Computed values

Task: estimate the r²SCAN result for hexagonal Ga3Zr2Hf3 in P6_3/mcm, no. 193.
Answer: formation energy -0.53 eV/atom

Task: estimate the r²SCAN result for trigonal InRh3Y2 in P-3m1, no. 164.
Answer: states at the Fermi level 0.33 per eV per atom

Task: estimate the r2SCAN+rVV10 result for monoclinic CdCsSbS3 in P2_1/m, no. 11.
Answer: mean Bader charge (Cs) 0.82 e, mean Bader charge (Cd) 0.85 e, mean Bader charge (Sb) 1.28 e and mean Bader charge (S) -0.98 e

Q: What does r2SCAN+rVV10 give for monoclinic WNb3Se8 in Cm, no. 8?
A: The states at the Fermi level is 0.20 per eV per atom.

Q: What does r²SCAN give for rhombohedral NbLi7O6 in R3, no. 146?
A: The electron density of states mass is 9.3 m_e, the effective density of conduction states at 300 K is 7.1e+20 per cm³, the distance to the next conduction band is 0.04 eV, the hole mass is 2.2 m_e, the hole density of states mass is 2.8 m_e and the effective density of valence states at 300 K is 1.2e+20 per cm³.

Q: What does r²SCAN give for YRhAl2 in Cmcm?
A: The electrons per atom (filled shells, Y 4d) is 2.0, the band centre from the Fermi level (filled shells, Y 4d) is -2.44 eV, the electrons per atom (filled shells, Rh 4d) is 8.5, the band centre from the Fermi level (filled shells, Rh 4d) is -2.85 eV, the electrons per atom (filled shells, Al 3p) is 2.2 and the band centre from the Fermi level (filled shells, Al 3p) is -2.87 eV.

Q: What does r²SCAN give for orthorhombic ZnCuV in Cmme, no. 67?
A: The plasma frequency is 5.82 eV, the rms Fermi velocity is 5.36 ×10⁵ m/s, the resistivity times mean free path is 8.82 ×10⁻¹⁶ Ω m², the lowest plasma frequency is 4.34 eV, the highest plasma frequency is 6.62 eV and the resistivity times mean free path along best axis is 6.80 ×10⁻¹⁶ Ω m².

Task: estimate the r²SCAN result for monoclinic Zn3Pt4Mg2 in C2/m, no. 12.
Answer: mean Bader charge (Mg) 1.63 e, mean Bader charge (Pt) -1.12 e and mean Bader charge (Zn) 0.41 e

Q: What does r2SCAN+rVV10 give for BiInS2 in C2/c?
A: The field gradient Vzz (Bi) is 80.8 ×10²¹ V/m², the field gradient's asymmetry (Bi) is 0.07, the quadrupole coupling size (Bi) is 824 MHz, the highest NQR line (Bi) is 137 MHz, the field gradient Vzz (In) is -7.43 ×10²¹ V/m² and the field gradient's asymmetry (In) is 0.34.

Task: estimate the r²SCAN result for trigonal PdBa2Ge6 in P-3m1, no. 164.
Answer: elastic constant (C11) 52.5 GPa, elastic constant (C12) 18.2 GPa, elastic constant (C13) 28.4 GPa, elastic constant (C33) 116 GPa, elastic constant (C44) 26.6 GPa and elastic constant (C14) 4.0 GPa

Task: estimate the r²SCAN result for monoclinic Ga2Pd3Mg2 in C2/m, no. 12.
Answer: electrons per atom (filled shells, Pd 4d) 9.5, band centre from the Fermi level (filled shells, Pd 4d) -3.47 eV, electrons per atom (filled shells, Ga 4s) 1.2, band centre from the Fermi level (filled shells, Ga 4s) -6.62 eV, electrons per atom (filled shells, Ga 4p) 2.3 and band centre from the Fermi level (filled shells, Ga 4p) -3.11 eV

Q: What does r2SCAN+rVV10 give for rhombohedral MoTeS in R3m, no. 160?
A: The electron mass (in the ab plane) is 0.71 m_e and the electron mass (along c) is 0.64 m_e.

Q: What does r2SCAN+rVV10 give for trigonal C6H15SSb in P31c, no. 159?
A: The theoretical least direct gap is 4.14 eV and the theoretical band gap with spin-orbit coupling is 4.07 eV.

Q: What does r²SCAN give for monoclinic Ga2LaSr in P2_1/m, no. 11?
A: The mean Bader charge (Sr) is 1.30 e, the mean Bader charge (La) is 1.28 e and the mean Bader charge (Ga) is -1.29 e.

Task: estimate the r²SCAN result for monoclinic Ga3NiZr3 in C2/m, no. 12.
Answer: states at the Fermi level 0.63 per eV per atom

Task: estimate the r2SCAN+rVV10 result for IrIn6Sb2 in P-62m.
Answer: colour CIELAB (L*) 85, colour CIELAB (a*) 0.00, colour CIELAB (b*) 3 and colour CIELAB (C*) 3